[SevenNet-l3i5 (machine-learned potential)] In3Al2AsSb4 (space group R3m): Hill-averaged shear modulus GH = 15.61 GPa, VRH-averaged elastic modulus E = 41.76 GPa, elastic stiffness c11 = 65.96 GPa, elastic stiffness c12 = 32.54 GPa, elastic stiffness c13 = 29.12 GPa, elastic stiffness c33 = 72.62 GPa
[GGA-PBEsol] BaCuSbSe3 (space group P21/m): Hill-averaged shear modulus GH = 24.47 GPa, VRH-averaged elastic modulus E = 61.90 GPa, VRH Poisson's ratio = 0.265, polycrystalline longitudinal sound velocity = 3.608 km s⁻¹, aggregate shear-wave velocity VS = 2.041 km s⁻¹
[PET-MAD-S 1.6 (machine-learned potential)] In2SnSe5 (space group P1): Hill-averaged shear modulus GH = 10.45 GPa, VRH-averaged elastic modulus E = 25.89 GPa, VRH Poisson's ratio = 0.239, polycrystalline longitudinal sound velocity = 2.567 km s⁻¹, aggregate shear-wave velocity VS = 1.504 km s⁻¹, θD from the mean sound velocity = 154.2 K
[GGA-PBEsol] Cd3HgS3Te (space group P3m1): Hill-averaged shear modulus GH = 14.81 GPa, VRH-averaged elastic modulus E = 40.68 GPa, elastic stiffness c11 = 74.70 GPa, elastic stiffness c12 = 46.13 GPa, elastic stiffness c13 = 38.88 GPa, elastic stiffness c33 = 86.13 GPa
[PET-MAD-S 1.6 (machine-learned potential)] Ba2AgAs (barium silver arsenide) (space group Fm-3m): Hill-averaged shear modulus GH = 16.16 GPa, VRH-averaged elastic modulus E = 42.07 GPa, elastic stiffness c11 = 70.03 GPa, elastic stiffness c12 = 17.91 GPa, elastic stiffness c44 = 11.62 GPa, VRH Poisson's ratio = 0.301
[GGA-PBEsol] CdVO3 (cadmium vanadium oxide) (space group Cmcm): Hill-averaged shear modulus GH = 21.69 GPa, VRH-averaged elastic modulus E = 60.85 GPa, largest on-site spin moment = 0.737 Bohr magnetons, VRH Poisson's ratio = 0.403, polycrystalline longitudinal sound velocity = 5.512 km s⁻¹, aggregate shear-wave velocity VS = 2.223 km s⁻¹
[PET-OMAD-S (machine-learned potential)] Pd2GeSb (space group Pmc21): Hill-averaged shear modulus GH = 37.98 GPa, VRH-averaged elastic modulus E = 102.9 GPa, VRH Poisson's ratio = 0.355, polycrystalline longitudinal sound velocity = 4.217 km s⁻¹, aggregate shear-wave velocity VS = 2.001 km s⁻¹, θD from the mean sound velocity = 256.6 K
[GGA-PBEsol] Hg3Zn3Se5Te (space group P3m1): Hill-averaged shear modulus GH = 18.09 GPa, VRH-averaged elastic modulus E = 48.78 GPa, elastic stiffness c11 = 75.51 GPa, elastic stiffness c12 = 42.95 GPa, elastic stiffness c13 = 36.75 GPa, elastic stiffness c33 = 100.5 GPa
[PET-OMAD-S (machine-learned potential)] MgCdZn2TeSe3 (space group Cm): Hill-averaged shear modulus GH = 19.21 GPa, VRH-averaged elastic modulus E = 51.20 GPa, highest Γ-point phonon frequency of the simulation cell = 290.5 cm-1, energy of mixing ΔE_mix (reference states: MgCdZn2Te4 and MgCdZn2Se4, both in space group I-42m) = 10.17 meV atom⁻¹, VRH Poisson's ratio = 0.333, polycrystalline longitudinal sound velocity = 3.903 km s⁻¹
[PET-OMat-S (machine-learned potential)] Ca2Zn2SiGe (space group C2/m): Hill-averaged shear modulus GH = 34.68 GPa, VRH-averaged elastic modulus E = 82.92 GPa, highest Γ-point phonon frequency of the simulation cell = 308.9 cm-1, energy of mixing ΔE_mix (reference states: CaZnSi and CaZnGe, both in space group P63/mmc) = 0.557 meV atom⁻¹, VRH Poisson's ratio = 0.196, polycrystalline longitudinal sound velocity = 4.774 km s⁻¹
[PET-OMAD-S (machine-learned potential)] Ga4B3P7 (space group R3m): Hill-averaged shear modulus GH = 61.33 GPa, VRH-averaged elastic modulus E = 153.7 GPa, elastic stiffness c11 = 181.0 GPa, elastic stiffness c12 = 59.81 GPa, elastic stiffness c13 = 54.80 GPa, elastic stiffness c33 = 237.3 GPa
[PET-OMat-S (machine-learned potential)] TaMn4Os intermetallic (space group F-43m): Hill-averaged shear modulus GH = 100.3 GPa, VRH-averaged elastic modulus E = 267.1 GPa, elastic stiffness c11 = 378.9 GPa, elastic stiffness c12 = 205.7 GPa, elastic stiffness c44 = 110.7 GPa, VRH Poisson's ratio = 0.331
[PET-OMAD-S (machine-learned potential)] BaTiTa2O8 (space group P-3m1): Hill-averaged shear modulus GH = 26.22 GPa, VRH-averaged elastic modulus E = 69.77 GPa, elastic stiffness c11 = 131.4 GPa, elastic stiffness c12 = 78.54 GPa, elastic stiffness c13 = 33.26 GPa, elastic stiffness c33 = 91.84 GPa
[MACE-MPA-0+D3(BJ) (machine-learned potential)] PbLa2SnO6 (lead lanthanum tin oxide) (space group R3): Hill-averaged shear modulus GH = 32.02 GPa, VRH-averaged elastic modulus E = 87.15 GPa, elastic stiffness c11 = 183.0 GPa, elastic stiffness c12 = 117.3 GPa, elastic stiffness c13 = 82.13 GPa, elastic stiffness c33 = 97.89 GPa
[MACE-MPA-0 (machine-learned potential)] Zr2Ti2PbAs (zirconium titanium lead arsenide) (space group I4mm): Hill-averaged shear modulus GH = 53.13 GPa, VRH-averaged elastic modulus E = 139.4 GPa, elastic stiffness c11 = 150.6 GPa, elastic stiffness c12 = 104.6 GPa, elastic stiffness c13 = 103.2 GPa, elastic stiffness c33 = 200.0 GPa
[MACE-MPA-0 (machine-learned potential)] Cu2SiS3 (space group Imm2): Hill-averaged shear modulus GH = 32.11 GPa, VRH-averaged elastic modulus E = 84.75 GPa, VRH Poisson's ratio = 0.320, polycrystalline longitudinal sound velocity = 5.560 km s⁻¹, aggregate shear-wave velocity VS = 2.864 km s⁻¹, θD from the mean sound velocity = 365.9 K
[GGA-PBEsol] Cs2LiRhCl6 (space group P-3m1): Hill-averaged shear modulus GH = 6.96 GPa, VRH-averaged elastic modulus E = 17.78 GPa, elastic stiffness c11 = 28.67 GPa, elastic stiffness c12 = 9.08 GPa, elastic stiffness c13 = 3.19 GPa
[EAM (force field)] AgCo7 intermetallic (space group P4/mmm): Hill-averaged shear modulus GH = 49.07 GPa, VRH-averaged elastic modulus E = 133.9 GPa, elastic stiffness c11 = 242.1 GPa, elastic stiffness c12 = 98.35 GPa, elastic stiffness c13 = 155.8 GPa, elastic stiffness c33 = 176.2 GPa
[GGA-PBEsol] MgCd2Zn3O6 (magnesium cadmium zinc oxide) (space group P3m1): Hill-averaged shear modulus GH = 28.84 GPa, VRH-averaged elastic modulus E = 80.16 GPa, elastic stiffness c11 = 158.3 GPa, elastic stiffness c12 = 96.71 GPa, elastic stiffness c13 = 97.67 GPa, elastic stiffness c33 = 195.7 GPa
[PET-OMat-S (machine-learned potential)] magnesium germanium nitride (space group R3m): Hill-averaged shear modulus GH = 69.36 GPa, VRH-averaged elastic modulus E = 175.7 GPa, elastic stiffness c11 = 239.1 GPa, elastic stiffness c12 = 84.09 GPa, elastic stiffness c13 = 49.20 GPa, elastic stiffness c33 = 283.9 GPa
[MACE-MPA-0 (machine-learned potential)] CaFeOS (space group Cmc21) (remark: doubtful: it relaxed to a cell whose proportions differ from the given one's by over 8%): Hill-averaged shear modulus GH = 23.40 GPa, VRH-averaged elastic modulus E = 62.23 GPa, highest Γ-point phonon frequency of the simulation cell = 437.4 cm-1, VRH Poisson's ratio = 0.330, polycrystalline longitudinal sound velocity = 5.296 km s⁻¹, aggregate shear-wave velocity VS = 2.671 km s⁻¹
[PET-OMat-S+D3(BJ) (machine-learned potential)] Bi2SSeTe (space group P21/m): Hill-averaged shear modulus GH = 16.16 GPa, VRH-averaged elastic modulus E = 41.27 GPa, VRH Poisson's ratio = 0.277
[GGA-PBEsol] Ba3Zr2PbO9 (barium zirconium lead oxide) (space group P-3m1): Hill-averaged shear modulus GH = 84.26 GPa, VRH-averaged elastic modulus E = 212.7 GPa, elastic stiffness c11 = 258.1 GPa, elastic stiffness c12 = 90.61 GPa, elastic stiffness c13 = 98.17 GPa
[PET-MAD-S 1.6+D3(BJ) (machine-learned potential)] Bi4P2S3 (space group P-3m1): Hill-averaged shear modulus GH = 25.47 GPa, VRH-averaged elastic modulus E = 64.38 GPa, elastic stiffness c11 = 96.71 GPa, elastic stiffness c12 = 29.82 GPa, elastic stiffness c13 = 29.30 GPa, elastic stiffness c33 = 54.40 GPa